Task: estimate the r2SCAN+rVV10 result for P21/m Bi2In4S9(001) on Pnma GeSe(001).
Answer: ideal work of separation 0.36 J/m^2, d_min (film–substrate) 3.10 Å and interfacial dipole energy -0.39 eV

Task: estimate the r2SCAN+rVV10 result for TiSi2(010) [Cmcm] covered by YCo5(0001) [P6/mmm].
Answer: ideal work of separation 4.68 J/m^2, d_min (film–substrate) 2.24 Å and Φ(YCo5) − Φ(TiSi2) -0.86 eV

Task: estimate the r2SCAN with HSE06 band edges result for the a-ZrO2–crystalline Ir3Al interface, with 4.5 interfacial O atoms per nm² (remark: a learned potential made the glass; doubtful).
Answer: φBp 2.997 eV

Q: What does a dielectric-dependent hybrid + spin-orbit coupling give for the interface of PbHfO3 with LaScxLu1−xO3 (x = 0.75) on a (001) KTaO3 substrate (remark: this method failed a lab check: barrier for electrons)?
A: The barrier height for electrons going from PbHfO3 to LaSc0.75Lu0.25O3 is 2.679 eV.

Task: estimate the r2SCAN with HSE06 band edges result for the RuGa/AlGaAs2(110) interface (remark: this method failed its lab check).
Answer: φBn 0.96 eV and φBp 0.78 eV

Task: estimate the r2SCAN meta-GGA result for AuPt on amorphous HfSiO4 (remark: a learned potential made the glass; this method failed a lab check: effective work function on HfO₂).
Answer: effective work function 5.340 eV

Task: estimate the r2SCAN+rVV10 result for Cmcm TiSi2(001) on Pnma MgB4(001) (remark: this method failed a lab check: work of separation).
Answer: ideal work of separation 2.98 J/m^2

Task: estimate the r2SCAN+rVV10 with HSE06 band edges result for Ga2AsP(112) [P-4m2] [zincblende (110)] on top of Dy2O3(110) [Ia-3] (remark: 4f levels left out).
Answer: barrier height for holes going from Ga2AsP to Dy2O3 3.44 eV and barrier height for electrons going from Dy2O3 to Ga2AsP -0.30 eV

Q: What does HSE06 hybrid DFT give for Si(001)/WSi2(110) heterointerface with N atoms occupying Si sites (1.12×10¹⁴/cm²) (remark: another sort of site lies lower; a coarse k-mesh; an idealized interface; the same calculation in r2SCAN failed its lab check)?
A: The ΔΦBn (doped − undoped) is 0.14 eV.

Q: What does r2SCAN meta-GGA give for Hf2Si on 3C-SiC(001)?
A: The interfacial energy per unit area (γ_int) is 2.04 J/m^2.

Q: What does r2SCAN with HSE06 band edges give for the NiAs2/GaN(10-10) interface (remark: this method failed its lab check)?
A: The φBn is 1.19 eV and the φBp is 1.96 eV.

Q: What does HSE06 + spin-orbit coupling give for the interface of AlxGa1−xSb (x = 0.125) with InAs on a (001) GaSb substrate?
A: The barrier height for electrons going from Al0.125Ga0.875Sb to InAs is -0.973 eV, the barrier height for holes going from Al0.125Ga0.875Sb to InAs is 0.519 eV, the calculated band gap of Al0.125Ga0.875Sb is 0.716 eV and the calculated band gap of InAs is 0.263 eV.